{"formula": "Cs2NpI2Br4", "sg": "I4/mmm, No. 139", "xc": "r²SCAN+U", "sizes of spin moments (with spin-orbit coupling, Np) [μB]": 2.87}
{"formula": "FrNiNbO2F4", "sg": "C2, No. 5", "xc": "r²SCAN+U", "sizes of spin moments (with spin-orbit coupling, Ni) [μB]": 1.74}
{"formula": "FePaF6", "sg": "Immm, No. 71", "xc": "r²SCAN+U", "sizes of spin moments (with spin-orbit coupling, Fe) [μB]": 3.50, "sizes of spin moments (with spin-orbit coupling, Pa) [μB]": 0.76, "net spin moment (with spin-orbit coupling) [μB per formula unit]": 4.94}
{"formula": "PuRuF6", "sg": "P-1, No. 2", "xc": "r2SCAN", "sizes of spin moments (with spin-orbit coupling, Pu) [μB]": 4.17, "sizes of spin moments (with spin-orbit coupling, Ru) [μB]": 0.57}
{"formula": "Gd2I5", "sg": "P2_1/m, No. 11", "xc": "r²SCAN+rVV10", "sizes of spin moments (with spin-orbit coupling, Gd) [μB]": 7.20, "net spin moment (with spin-orbit coupling) [μB per formula unit]": 14.95}
{"formula": "Yb2Cu3(TeO3)4Cl4", "sg": "P-1, No. 2", "xc": "r²SCAN+rVV10", "sizes of spin moments (with spin-orbit coupling, Yb) [μB]": 0.84, "sizes of spin moments (with spin-orbit coupling, Cu) [μB]": 0.63}
{"formula": "Ta2Mn21C6", "sg": "Fmm2, No. 42", "xc": "r2SCAN", "sizes of spin moments (with spin-orbit coupling, Ta) [μB]": 0.48, "net spin moment (with spin-orbit coupling) [μB per formula unit]": 28.14}
{"formula": "CsMnBi", "sg": "P4/nmm, No. 129", "xc": "r²SCAN+rVV10", "sizes of spin moments (with spin-orbit coupling, Mn) [μB]": 4.38}